DFT results

Within r2SCAN+rVV10, LiSrCuSnSe4 (1 0 0) (I-4, no. 82) (remark: perhaps lowered by a distortion) is found to have a surface energy σ of 0.44 J/m2.

Ag4TeO5 (1 1 -1) (P-1, no. 2) was studied in r2SCAN (remark: perhaps lowered by a distortion), where its surface energy σ equals 0.53 J/m2.

Within r2SCAN+rVV10, TiSn3O5 (P-1) is found to have a theoretical density of 5.43 g cm⁻³ and a cohesive energy (E_coh) of 5.34 eV atom⁻¹.

NiAuTe (C2/m, no. 12) was studied in r2SCAN, where its heat of formation equals -0.09 eV atom⁻¹.

Co2NiGe (F-43m, no. 216) was studied in r2SCAN, where its heat of formation equals -0.02 eV atom⁻¹.

Within r2SCAN, Cu7O3 (R-3) is found to have a computed energy gap of 0.98 eV.

Within r2SCAN, SrRu2Te5 (P21/c) is found to have a computed energy gap of 0.64 eV.

Within r2SCAN, MgAlH5 (P2_1/c, no. 14) is found to have a mass of H2 liberated in step 1 per unit mass of starting material of 5.37 %.

Within r2SCAN, the (112) surface of MnGe (P4/mmm) is found to have a surface energy σ of 0.82 J/m2.

Within r2SCAN+rVV10, Y2TaTe5 (P-1, no. 2) is found to have a theoretical density of 6.43 g cm⁻³, an energy relative to competing phases of 49 meV per atom, a cohesive energy (E_coh) of 4.86 eV atom⁻¹ and a density of states at the Fermi level of 0.15 per eV per atom.

Within r2SCAN, InRuO4 (I4_1md, no. 109) is found to have a theoretical density of 6.58 g cm⁻³, an energy relative to competing phases of 32 meV per atom and a cohesive energy (E_coh) of 4.68 eV atom⁻¹.

MoMn4Fe3 (Fmmm, no. 69) was studied in r2SCAN, where its largest atom-resolved magnetic moment equals 3.31 μB, its μ_0M equals 0.75 T and its magnitude of the spin polarisation of the Fermi-level density of states equals 28 %.

ZrO(CO3) (Pbca, no. 61) was studied in r2SCAN+rVV10, where its total magnetic moment per atom equals 0.00 μB per atom.

Within r2SCAN+U, Na4Fe3OsO12 (P-1) is found to have a theoretical density of 5.04 g cm⁻³, an energy relative to competing phases of 95 meV per atom and a density of states at the Fermi level of 0.13 per eV per atom.

CdGeBi2 (I-42d, no. 122) was studied in r2SCAN, where its relative energy of the α-NaFeO2-type phase equals 68 meV per atom.

Within r2SCAN+U, ZnCrF4 (P-1) is found to have a heat of formation of -2.65 eV atom⁻¹.

AcInSe2 (I4_1/amd, no. 141) was studied in optB86b-vdW, where its volume equals 32.4 Å³ per atom.

Within the RPA on a second structure type (on r2SCAN's orbitals), NaCaSb (Pnma, no. 62) is found to have a relative total energy of the half-Heusler polymorph in the random-phase approximation of 5 meV per atom and an abs(ΔE_RPA) relative to the half-Heusler phase of 5 meV per atom.

Within r2SCAN+rVV10, LaScC2 (Pm, no. 6) is found to have a theoretical density of 4.91 g cm⁻³, an energy relative to competing phases of 107 meV per atom, a cohesive energy (E_coh) of 6.33 eV atom⁻¹ and a density of states at the Fermi level of 0.43 per eV per atom.

Within r2SCAN, Ba4Mn2Ta2O11F (P42/mmc) is found to have a largest atom-resolved magnetic moment of 4.06 μB, a μ_0M of 0.00 T and a ferromagnetic stabilization energy relative to the lowest competing magnetic order of -13 meV per magnetic atom.

The (21-30) surface of AsF5 (P63/mmc) was studied in r2SCAN+rVV10, where its surface energy σ equals 0.10 J/m2.

Within HSE06, Si3B22C4 (Cm, no. 8) is found to have a computed minimum direct energy gap of 2.86 eV.

ZnSb2O6 (1 0 0) (P4_2/mnm, no. 136) was studied in r2SCAN, where its surface energy σ equals 1.33 J/m2.

Within r2SCAN, Nb3N (P6322) is found to have a total magnetic moment per atom of 0.00 μB per atom.

Within r2SCAN, Cu2NbO3 (Pc) is found to have a theoretical density of 6.38 g cm⁻³, an energy relative to competing phases of 36 meV per atom, a cohesive energy (E_coh) of 5.57 eV atom⁻¹ and a density of states at the Fermi level of 0.16 per eV per atom.

Within r2SCAN, ZrNbF6 (Fm-3m, no. 225) is found to have a theoretical density of 3.32 g cm⁻³, an energy relative to competing phases of 211 meV per atom and a cohesive energy (E_coh) of 5.55 eV atom⁻¹.

Within r2SCAN, HfMnSn2 (P-3m1, no. 164) is found to have a heat of formation of -0.07 eV atom⁻¹.

Within r2SCAN, Fe3GaN4 (I-42m, no. 121) is found to have a G of 69 GPa and an elastic modulus (E) of 183 GPa.

Within PET-MAD, harmonic, on a structure that the potential relaxed and DFT didn't, PtSnS2 (C2/c, no. 15) is found to have a MLIP-predicted lowest ω_opt(Γ) (< 0 if imaginary) of 18 1/cm, a highest zone-centre mode wavenumber from an ML force field neglecting LO/TO splitting of 395 1/cm, a lowest phonon frequency at cell-doubling wavevectors from a machine-learning potential (negative if imaginary) of -2 1/cm and a maximum phonon frequency (machine-learning potential) of 395 1/cm.

Within r2SCAN+U, Sc2CrMoN4 (Cc, no. 9) is found to have a largest atom-resolved magnetic moment of 2.47 μB and a μ_0M of 0.00 T.

Within r2SCAN, VCr2Cu (Cmme, no. 67) is found to have a heat of formation of 0.04 eV atom⁻¹.

Zr6SnSi2 (P4/ncc, no. 130) was studied in r2SCAN, where its heat of formation equals -0.69 eV atom⁻¹.